First-principles data

formula & space group & case & theory & remark & result \\
\hline
atomic H adsorbed on Ir(211) precovered with 1.6 (Cp) per nm² & - & 1.82 nm² cell & optB88-vdW//rev-vdW-DF2 & the same calculation in rev-vdW-DF2 missed its lab check on clean surfaces & formation energy with H$_2$(g) as the reference state -0.70 eV \\
A-type lanthanum oxide & - & vacancy–Si complex (VO–SiLa), charge +2, spin 1/2, on the O site with 6 La at a mean 2.73 Å, about Cs symmetry, nucleus: La with 7 O at 2.38 to 2.75 Å, 6.13 Å from the atom with the most spin & DD-PBE0 on HSE06 geometries & - & net spin within the atom's Voronoi cell 0.001 electrons \\
amorphous In-Ga oxide (In:Ga = 3:1) & - & O atom (bonded to 3 In and 1 Ga; 3.40 Å from the defect) at interstitial H (charge +1; as a hydroxyl; nearest metals In at 2.5 Å, In at 2.7 Å, In at 2.9 Å, In at 3.2 Å and In at 3.3 Å) & r2SCAN & such values missed their lab check; a learned potential made the glass & ¹⁷O quadrupolar coupling constant C_Q 3.43 MHz; quadrupolar asymmetry 0.20 \\
indium nitride & P6$_3$mc, no. 186 & wurtzite structure, in tension along [2-1-10], other stresses relaxed & r2SCAN & - & volume change at 15% tensile strain 2.5 %; volume change at 17.5% tensile strain 2.1 %; volume change at 18.7% tensile strain 1.1 %; volume change at 20% tensile strain 0.1 % \\
CdTe (F-43m) with I replacing 6.25% of the Te atoms (9.0×10²⁰ cm⁻³) & - & periodic array of neutral dopants, at the undoped r2SCAN+rVV10 lattice, no spin-orbit coupling & r2SCAN & not checked against measurements & free electrons per dopant 1 \\
OsAl & Pm-3m & Be migration by the vacancy mechanism, on Os's site, paired with a vacancy of Os, rich limits set by the pure elements or spontaneous vacancies, ignoring other compounds & r2SCAN & this method missed its lab check; an upper bound; diffusion in real samples may be far faster & Os-rich activation energy for diffusion via equilibrium vacancies 4.08 eV; Al-rich activation energy for diffusion via equilibrium vacancies 3.19 eV \\
GaN(0001) 2×2 (N adatoms, H-covered) & - & reaction NH2(g) + H* → NH3(g) (abstraction by a radical) at a surface N adatom, 1.05 nm² cell & HSE06-D3(BJ)//r2SCAN+rVV10 & not checked against measurements; the surface has already gained unpaired spins & adsorption energy before reaction, E(adsorbed) − E(separated) -1.69 eV \\
Cu & Fm-3m & ordered alloy with Ru on 1 of 16 Cu sites, neutral Cu15Ru cell of symmetry Im-3m & r2SCAN & good to about 1 Å³ & misfit volume per Ru solute atom with respect to the pure host 3.0 Å³ \\
interstitial O$_2$ in an amorphous In–Ga–Zn oxide with atomic ratio In:Ga:Zn = 2:1:3 & - & at a site beside a void where it rests at charge 0 as a triplet O2 molecule, with O bonded to Zn at 2.36 Å, Zn at 2.43 Å, and O bonded to Zn at 2.20 Å, Fermi level at the conduction band minimum, against O2 gas & HSE06 & a learned potential made the glass; not checked against measurements, and a related check on crystals missed; without dispersion; one site in one model & defect formation energy E^f[X^q] for q = -1 1.46 eV \\
monoclinic (P21/c) ZrO2 with Sc on 6.25% of the cation sites and V on 6.25% of the cation sites & - & stress-free, one quasi-random Zr28Sc2V2O64 cell & r2SCAN & not checked against measurements & total energy relative to the ferroelectric orthorhombic phase (Pca21) -40.7 meV per formula unit \\
Ni2Al3 & P-3m1 & Mo migration by the vacancy mechanism, on Ni's site, paired with a vacancy of Ni, rich limits set by the pure elements or spontaneous vacancies, ignoring other compounds & optB86b-vdW on r2SCAN geometries & the same calculation in r2SCAN missed its lab check; an upper bound; diffusion in real samples may be far faster & Ni-rich activation energy for diffusion via equilibrium vacancies 3.48 eV; Al-rich activation energy for diffusion via equilibrium vacancies 1.93 eV \\
tungsten adatom on the silicon-terminated (101) face of WSi$_2$ in the C11b structure & - & ideal cut, lowest-energy termination & PBEsol + transition-state theory with r2SCAN vibrations & the same calculation in r2SCAN missed its lab check on pure metals' adatoms; a lower path may exist; this ideal face wouldn't be stable in equilibrium; may not be converged with the cell's size & log10 of the surface mass-transport diffusivity δD (cm³/s) at 100 °C across [010], stoichiometric crystal -64.9; log10 of the surface mass-transport diffusivity δD (cm³/s) at 300 °C across [010], stoichiometric crystal -45.1; log10 of the surface mass-transport diffusivity δD (cm³/s) at 400 °C across [010], stoichiometric crystal -39.7 \\